Calculated properties

Q: What does vdW-DF2 give for N2O adsorbed on bare Ti-terminated TiN(111) (not dissociated, surface concentration 1.08E14 cm-2) (remark: the program warned about an electronic state; may include a change of the slab's magnetic state; at best metastable, as a reacted form is lower in r2SCAN+rVV10)?
A: The shortest bond from adsorbate N to surface Ti is 2.07 Å.